Relaxed structures from a DFT study of the reaction O-H* + Nb(OEt)5 → O-Nb(OEt)4* + EtOH (first ligand exchange) on hydroxylated α-Al2O3(0001), with 15.3 bridging OH per nm²

They can include metastable forms, forms that only their symmetry keeps from distorting, and reference structures, such as a clean host or a free molecule. Many lattices were held, and may come from another functional. Learned potentials proposed many of the starting structures, and made any amorphous part.

A slab (49 Al, 8 C, 40 H, 1 Nb and 88 O atoms), relaxed in r2SCAN+rVV10 with the first 35 atoms held:
186
Lattice="12.5758 0 0 -6.2879 10.891 0 0 0 27.5" pbc="T T F"
Al 0.001 0 6
Al 8.085 1.556 6
Al 3.594 3.112 6
Al -0.897 4.668 6
Al 7.187 6.224 6
Al 2.696 7.78 6
Al -1.796 9.335 6
O 11.002 0.59 6.137
O 1.299 1.069 6.137
O 3.871 1.453 6.137
O 6.511 2.146 6.137
O 9.383 2.625 6.137
O -0.621 3.009 6.137
O 2.019 3.702 6.137
O 4.892 4.181 6.137
O 7.464 4.565 6.137
O -2.472 5.258 6.137
O 0.401 5.737 6.137
O 2.972 6.121 6.137
O 5.612 6.814 6.137
O -4.091 7.293 6.137
O -1.519 7.677 6.137
O 1.121 8.369 6.137
O 3.994 8.848 6.137
O 6.565 9.233 6.137
O -3.37 9.925 6.137
O -0.498 10.404 6.137
O 2.074 10.788 6.137
Al 5.39 1.038 7.002
Al 0.899 2.594 7.002
Al 8.984 4.149 7.002
Al 4.492 5.705 7.002
Al 0.001 7.261 7.002
Al -4.49 8.817 7.002
Al 3.594 10.373 7.002
Al 2.695 0.518 7.28
Al 10.78 2.073 7.279
Al 6.29 3.631 7.278
Al 1.798 5.187 7.28
Al -2.695 6.743 7.277
Al 5.39 8.299 7.281
Al 0.9 9.855 7.278
O 4.278 0.068 8.28
O 6.788 0.559 8.276
O 9.6 0.931 8.277
O -0.213 1.621 8.279
O 2.296 2.12 8.286
O 5.109 2.489 8.279
O 7.869 3.177 8.278
O 10.379 3.671 8.272
O 0.62 4.042 8.283
O 3.375 4.73 8.282
O 5.885 5.223 8.279
O 8.697 5.599 8.274
O -1.116 6.291 8.273
O 1.4 6.781 8.278
O 4.203 7.15 8.283
O 6.971 7.847 8.276
O -3.092 8.34 8.275
O -0.281 8.711 8.276
O 2.479 9.402 8.276
O 4.992 9.894 8.276
O -4.772 10.269 8.279
Al 3.601 3.11 9.147
Al -0.902 4.666 9.141
Al 7.184 6.224 9.147
Al -1.793 9.334 9.148
Al 8.089 1.553 9.15
Al 2.693 7.782 9.158
Al -6.286 10.889 9.155
Al 5.396 1.035 9.609
Al 0.895 2.593 9.613
Al 8.975 4.148 9.605
Al 4.488 5.706 9.612
Al 0 7.266 9.601
Al -4.492 8.819 9.607
Al 3.594 10.368 9.609
O -0.632 3.228 10.45
O 0.194 5.629 10.441
O 8.364 0.12 10.459
O 11.189 0.476 10.465
O 1.114 0.967 10.47
O 3.868 1.673 10.454
O 6.698 2.035 10.461
O 9.196 2.518 10.46
O 2.211 3.598 10.504
O 4.688 4.077 10.478
O 7.461 4.791 10.456
O -2.295 5.144 10.458
O 2.962 6.306 10.483
O 5.804 6.707 10.453
O 8.308 7.187 10.453
O -1.515 7.901 10.458
O 1.315 8.247 10.46
O 3.805 8.733 10.453
O 6.568 9.461 10.458
O -3.18 9.811 10.464
O -0.676 10.295 10.463
Al 2.697 0.507 11.386
Al 10.777 2.067 11.382
Al 6.292 3.64 11.39
Al 1.741 5.185 11.367
Al -2.69 6.743 11.377
Al 5.397 8.302 11.396
Al 0.92 9.838 11.383
Al 12.554 0.013 11.731
Al 8.061 1.579 11.716
Al 3.594 3.104 11.709
Al -0.939 4.678 11.703
Al 7.187 6.252 11.711
Al 2.712 7.772 11.736
Al -1.804 9.353 11.714
O 5.134 2.646 12.548
O 0.602 4.213 12.536
O 6.953 0.43 12.61
H 4.835 0.598 12.646
O 9.602 1.103 12.564
O -0.423 1.544 12.626
O 2.475 1.978 12.616
H 0.323 2.171 12.629
O 7.658 3.106 12.615
O -2.049 3.551 12.606
O 6.016 5.153 12.553
O 8.719 5.765 12.558
O -1.316 6.211 12.611
H 4.521 6.427 12.587
O 1.558 6.64 12.561
H -0.568 6.835 12.606
O 4.254 7.36 12.586
O 6.794 7.774 12.607
O -2.932 8.223 12.6
H 7.542 8.395 12.631
O -0.267 8.873 12.572
O 2.287 9.301 12.617
O 5.123 9.778 12.582
H 3.051 9.906 12.644
O -4.764 10.434 12.565
O -2.206 10.87 12.624
H 8.404 3.73 12.652
O 3.203 4.565 12.822
H 7.37 0.145 13.429
H 2.906 1.669 13.421
H -1.637 3.269 13.428
H -2.537 7.933 13.427
H 5.388 9.419 13.434
H 9.773 1.365 13.469
H 5.332 2.893 13.459
H 0.707 4.477 13.465
H 6.16 4.899 13.473
H 8.856 6.032 13.467
H 1.607 6.5 13.51
H -0.125 9.191 13.465
H -4.617 10.685 13.478
Nb 3.305 4.553 14.679
H 5.39 6.927 14.835
H 1.167 2.162 14.929
H 7.085 2.295 14.893
H 3.747 8.789 14.897
O 5.185 4.146 14.998
O 1.414 4.903 15.014
H -1.2 5.299 14.977
H 2.836 0.244 15.155
O 3.029 2.83 15.543
O 3.56 6.247 15.543
H 5.608 1.561 15.559
C 4.722 7.056 15.695
C 1.856 2.072 15.78
C 6.437 2.242 15.773
C 4.298 8.505 15.798
H -0.887 3.786 15.862
C -0.814 4.878 15.911
H 5.178 9.15 15.899
C 2.242 0.62 15.997
C 5.9 3.621 16.106
C 0.628 5.299 16.119
H -4.94 10.888 16.106
H 0.711 6.391 16.224
H 6.722 4.311 16.341
H 7.006 1.844 16.618
H 5.253 6.736 16.603
H 1.338 2.462 16.668
H -1.439 5.224 16.739
H 3.656 8.662 16.669
H 2.852 0.511 16.897
H 5.235 3.575 16.978
H 1.038 4.856 17.038

A slab (49 Al, 8 C, 40 H, 1 Nb and 88 O atoms), relaxed in r2SCAN+rVV10 with the first 35 atoms held:
186
Lattice="12.5758 0 0 -6.2879 10.891 0 0 0 27.5" pbc="T T F"
Al 0.001 0 6
Al 8.085 1.556 6
Al 3.594 3.112 6
Al -0.897 4.668 6
Al 7.187 6.224 6
Al 2.696 7.78 6
Al -1.796 9.335 6
O 11.002 0.59 6.137
O 1.299 1.069 6.137
O 3.871 1.453 6.137
O 6.511 2.146 6.137
O 9.383 2.625 6.137
O -0.621 3.009 6.137
O 2.019 3.702 6.137
O 4.892 4.181 6.137
O 7.464 4.565 6.137
O -2.472 5.258 6.137
O 0.401 5.737 6.137
O 2.972 6.121 6.137
O 5.612 6.814 6.137
O -4.091 7.293 6.137
O -1.519 7.677 6.137
O 1.121 8.369 6.137
O 3.994 8.848 6.137
O 6.565 9.233 6.137
O -3.37 9.925 6.137
O -0.498 10.404 6.137
O 2.074 10.789 6.137
Al 5.391 1.038 7.002
Al 0.899 2.594 7.002
Al 8.984 4.149 7.002
Al 4.492 5.705 7.002
Al 0.001 7.261 7.002
Al -4.49 8.817 7.002
Al 3.594 10.373 7.002
Al 2.695 0.517 7.277
Al 10.779 2.075 7.28
Al 6.292 3.632 7.279
Al 1.795 5.188 7.278
Al -2.693 6.742 7.281
Al 5.391 8.298 7.279
Al 0.899 9.855 7.279
O 4.275 0.067 8.28
O 6.787 0.561 8.279
O 9.597 0.932 8.277
O -0.215 1.623 8.277
O 2.296 2.116 8.271
O 5.108 2.489 8.276
O 7.869 3.179 8.282
O 10.382 3.669 8.278
O 0.615 4.043 8.28
O 3.378 4.736 8.273
O 5.891 5.228 8.278
O 8.702 5.598 8.28
O -1.113 6.29 8.282
O 1.398 6.781 8.278
O 4.21 7.155 8.279
O 6.972 7.845 8.282
O -3.093 8.34 8.278
O -0.283 8.713 8.275
O 2.481 9.403 8.277
O 4.992 9.891 8.274
O -4.775 10.267 8.278
Al 12.573 -0.001 9.145
Al 3.593 3.115 9.122
Al 8.088 1.557 9.155
Al -0.903 4.666 9.161
Al 7.193 6.22 9.157
Al 2.696 7.78 9.151
Al -1.794 9.333 9.152
Al 5.393 1.038 9.606
Al 0.894 2.599 9.603
Al 8.985 4.151 9.615
Al 4.498 5.713 9.606
Al -0.003 7.265 9.609
Al -4.494 8.81 9.608
Al 3.587 10.37 9.608
O 3.859 1.675 10.447
O 8.357 0.124 10.461
O 11.183 0.471 10.453
O 1.111 0.971 10.456
O 6.691 2.038 10.472
O 9.198 2.52 10.467
O -0.615 3.227 10.47
O 2.215 3.596 10.456
O 4.712 4.082 10.458
O 7.465 4.789 10.469
O -2.278 5.134 10.472
O 0.213 5.622 10.458
O 2.977 6.339 10.458
O 5.803 6.7 10.468
O 8.305 7.183 10.465
O -1.521 7.906 10.46
O 1.309 8.265 10.452
O 3.808 8.738 10.464
O 6.568 9.455 10.466
O -3.195 9.812 10.468
O -0.69 10.301 10.463
Al 2.679 0.512 11.361
Al 10.774 2.07 11.39
Al 6.302 3.634 11.413
Al 1.786 5.207 11.356
Al -2.679 6.731 11.388
Al 5.392 8.286 11.393
Al 0.898 9.853 11.387
Al 3.617 3.123 11.65
Al 12.542 -0.001 11.707
Al 8.061 1.578 11.725
Al -0.873 4.667 11.749
Al 7.174 6.242 11.729
Al 2.675 7.799 11.723
Al -1.826 9.366 11.725
O 1.531 6.676 12.542
O 4.054 0.025 12.602
O 6.93 0.446 12.6
H 4.822 0.626 12.623
O 9.598 1.099 12.569
O -0.457 1.51 12.596
H 0.302 2.105 12.617
O 2.47 2.084 12.644
O 5.111 2.677 12.562
O 7.677 3.102 12.627
O -1.999 3.55 12.632
O 0.703 4.225 12.624
O 3.13 4.605 12.639
O 6.039 5.115 12.617
O 8.717 5.769 12.571
O -1.298 6.211 12.602
H -0.542 6.826 12.613
O 4.215 7.308 12.563
O 6.77 7.765 12.627
O -2.943 8.225 12.603
O -0.285 8.894 12.567
O 2.268 9.321 12.623
O 5.137 9.762 12.604
O -4.776 10.51 12.596
H 8.432 3.716 12.652
H 7.53 8.373 12.666
H 3.017 9.945 12.654
H 3.859 5.235 12.805
H 7.302 0.178 13.444
H 2.959 1.685 13.38
H -2.568 7.955 13.446
H 5.533 9.492 13.438
H 1.593 0.028 13.464
H 9.773 1.378 13.469
H 5.062 2.968 13.481
H -1.602 3.314 13.481
H 6.411 4.814 13.452
H 8.874 6.031 13.48
H 1.686 6.437 13.473
H 4.367 7.581 13.469
H -0.106 9.129 13.478
Nb 1.639 3.763 14.275
O 1.209 1.961 14.921
O 3.485 3.276 14.896
H -2.584 4.77 14.914
H 4.07 5.895 14.855
H -0.469 6.082 14.9
H 2.782 8.096 14.93
O 2.035 5.54 15.041
O -0.03 4.086 15.228
H 5.714 1.87 15.314
H 0.051 0.357 15.376
H -0.774 1.923 15.46
C -0.629 5.296 15.647
C 3.24 6.067 15.557
C 0.169 1.407 15.686
C 3.063 7.549 15.837
C -2.115 5.078 15.854
H 3.337 1.599 16.076
C 3.823 2.586 16.078
C 5.33 2.436 16.17
H 5.817 3.416 16.18
H -2.588 6.005 16.195
H 3.99 7.977 16.231
H 3.502 5.536 16.482
H -2.3 4.303 16.603
H -0.148 5.623 16.58
H 2.273 7.704 16.576
H 3.444 3.121 16.966
H 5.611 1.905 17.085
C 0.456 1.49 17.173
H 1.381 0.964 17.423
H 0.557 2.536 17.473
H -0.361 1.042 17.748

A slab (49 Al, 8 C, 40 H, 1 Nb and 88 O atoms), relaxed in r2SCAN+rVV10 with the first 35 atoms held:
186
Lattice="12.5758 0 0 -6.2879 10.891 0 0 0 27.5" pbc="T T F"
Al 0.001 0 6
Al 8.085 1.556 6
Al 3.594 3.112 6
Al -0.897 4.668 6
Al 7.187 6.224 6
Al 2.696 7.78 6
Al -1.796 9.335 6
O 11.002 0.59 6.137
O 1.299 1.069 6.137
O 3.871 1.453 6.137
O 6.511 2.146 6.137
O 9.383 2.625 6.137
O -0.621 3.009 6.137
O 2.019 3.702 6.137
O 4.892 4.181 6.137
O 7.464 4.565 6.137
O -2.472 5.258 6.137
O 0.401 5.737 6.137
O 2.972 6.121 6.137
O 5.612 6.814 6.137
O -4.091 7.293 6.137
O -1.519 7.677 6.137
O 1.121 8.369 6.137
O 3.994 8.848 6.137
O 6.565 9.233 6.137
O -3.37 9.925 6.137
O -0.498 10.404 6.137
O 2.074 10.789 6.137
Al 5.391 1.038 7.002
Al 0.899 2.594 7.002
Al 8.984 4.149 7.002
Al 4.492 5.705 7.002
Al 0.001 7.261 7.002
Al -4.491 8.817 7.002
Al 3.594 10.373 7.002
Al 2.695 0.518 7.282
Al 10.78 2.072 7.279
Al 6.289 3.629 7.279
Al 1.799 5.186 7.278
Al -2.696 6.743 7.276
Al 5.39 8.299 7.28
Al 0.901 9.856 7.277
O 4.277 0.07 8.28
O 6.788 0.557 8.276
O 9.6 0.93 8.276
O -0.215 1.623 8.279
O 2.295 2.123 8.292
O 5.111 2.491 8.283
O 7.871 3.175 8.279
O 10.379 3.668 8.274
O 0.619 4.044 8.285
O 3.379 4.726 8.281
O 5.887 5.219 8.281
O 8.698 5.597 8.275
O -1.121 6.293 8.269
O 1.398 6.781 8.275
O 4.206 7.15 8.275
O 6.973 7.845 8.274
O -3.092 8.34 8.274
O -0.284 8.713 8.276
O 2.479 9.401 8.276
O 4.992 9.893 8.277
O -4.772 10.267 8.276
Al -0.908 4.668 9.137
Al 7.187 6.223 9.148
Al -1.799 9.339 9.149
Al 8.089 1.549 9.15
Al 3.604 3.11 9.163
Al 2.697 7.78 9.152
Al -6.284 10.889 9.155
Al 5.393 1.037 9.613
Al 0.898 2.589 9.615
Al 8.972 4.144 9.606
Al 4.498 5.701 9.607
Al -0.009 7.281 9.589
Al -4.493 8.817 9.607
Al 3.596 10.364 9.61
O 0.169 5.639 10.421
O 5.808 6.708 10.443
O 8.367 0.116 10.46
O 11.187 0.471 10.467
O 1.107 0.954 10.454
O 3.867 1.678 10.458
O 6.703 2.032 10.462
O 9.202 2.516 10.462
O -0.621 3.232 10.464
O 2.213 3.626 10.509
O 4.676 4.079 10.501
O 7.46 4.786 10.457
O -2.297 5.137 10.465
O 2.972 6.303 10.457
O 8.31 7.183 10.453
O -1.517 7.902 10.458
O 1.316 8.241 10.456
O 3.808 8.726 10.453
O 6.566 9.453 10.458
O -3.179 9.809 10.462
O -0.674 10.295 10.465
Al 1.705 5.217 11.284
Al 2.695 0.504 11.387
Al 10.782 2.061 11.384
Al 6.29 3.633 11.396
Al -2.691 6.743 11.377
Al 5.4 8.289 11.397
Al 0.924 9.833 11.382
Al 12.551 -0.001 11.73
Al 8.065 1.574 11.717
Al -0.943 4.674 11.71
Al 7.185 6.241 11.713
Al 2.724 7.763 11.732
Al -1.803 9.356 11.715
Al 3.585 3.112 11.755
O 2.406 1.97 12.517
O 5.147 2.612 12.549
O 6.005 5.143 12.522
O 1.603 6.597 12.524
O 6.969 0.42 12.621
O 9.607 1.103 12.569
O -0.413 1.535 12.625
H 0.358 2.132 12.616
O 7.662 3.099 12.616
O -2.029 3.542 12.628
O 0.625 4.247 12.551
O 8.723 5.758 12.558
O -1.307 6.21 12.615
H 4.528 6.413 12.618
H -0.562 6.837 12.607
O 4.256 7.346 12.595
O 6.796 7.763 12.606
O -2.925 8.217 12.604
H 7.541 8.387 12.627
O -0.264 8.863 12.571
O 2.287 9.286 12.617
O 5.119 9.764 12.583
O -4.767 10.411 12.559
O -2.219 10.862 12.627
H 4.795 0.619 12.666
H 8.397 3.736 12.655
H 3.06 9.879 12.658
O 3.261 4.405 13.102
H 7.42 0.122 13.417
H -1.577 3.232 13.42
H 0.739 4.639 13.423
H -2.514 7.92 13.421
H 5.384 9.389 13.428
H 9.766 1.39 13.469
H 2.562 1.869 13.465
H 5.367 2.853 13.454
H 5.984 4.948 13.469
H 8.849 6.037 13.465
H 1.755 6.374 13.458
H -0.117 9.2 13.457
H -4.584 10.657 13.466
H 7.362 2.834 14.965
Nb 3.301 4.36 14.958
O 5.246 4.429 15.011
O 1.819 5.64 14.974
O 2.73 2.547 15.108
H -0.846 5.597 15.127
H 3.41 0.018 15.193
H 0.881 7.331 15.617
H 1.328 1.307 15.906
H 6.957 5.133 15.875
C 1.024 6.292 15.946
C 6.911 2.973 15.953
C 6.23 4.324 16.029
C 2.347 1.646 16.137
H 6.185 2.172 16.119
C -0.31 5.586 16.081
C 3.307 0.476 16.183
H -0.158 4.547 16.391
H 4.299 0.805 16.504
H 7.69 2.895 16.718
H -0.93 6.081 16.835
O 3.319 4.53 16.901
H 1.56 6.311 16.902
H -3.34 10.613 16.89
H 5.753 4.476 17.006
H 2.32 2.182 17.093
C 3.203 4.665 18.286
H 3.337 6.823 18.311
H 2.14 4.622 18.571
H 4.883 6 18.552
H 3.698 3.81 18.775
C 3.816 5.962 18.784
H 3.694 6.048 19.867
